Calculated properties

We ran a mean-field microkinetic model on optB88-vdW//rev-vdW-DF2 (worse than guessing on published processes) on thermal ALD of Ru on the Ru(0001) surface from alternating pulses of RuO₄ and 1,3-cyclohexadiene (CHD) (doses: 10 Pa for 2 s then 100 Pa for 10 s, with 5 s purges, chd: 1,3-cyclohexadiene) (remark: this model missed its lab check; no growth of Ru, with solid RuO2 favoured; that may be false, as this functional puts deposition too far uphill) and found that its net Ru deposition per ALD cycle at 200 °C is 0.00 atoms/nm², its net Ru deposition per ALD cycle at 300 °C is 0.00 atoms/nm² and its net Ru deposition per ALD cycle at 400 °C is 0.00 atoms/nm².
When thermal ALD of RuSi on Ru/Si-terminated CsCl-type RuSi(110) from Ru(acac)2(CO)2, then SiH4 (doses: 10 Pa for 2 s then 100 Pa for 10 s, with 5 s purges, acac: acetylacetonate) is calculated with a mean-field microkinetic model on optB88-vdW//rev-vdW-DF2 (worse than guessing on published processes) (remark: this model missed its lab check; the model has no sink for the precursor's carbon, so any that stays limits growth; saturation is unsure, as dense layers rebuild the surface; no growth of RuSi, with solid SiO2 favoured; that may be false, as this functional puts deposition too far uphill), the net Ru deposition per ALD cycle at 400 °C is 0.00 atoms/nm² and the net Si deposition per ALD cycle at 400 °C is 0.00 atoms/nm².